PdV23Sc4Ge24 in C2 / DFT-r2SCAN / magnetic moment: 0.00 Bohr magnetons per atom
Sc8FeCu2 in C2/m / DFT-r2SCAN / magnetic moment: 0.00 Bohr magnetons per atom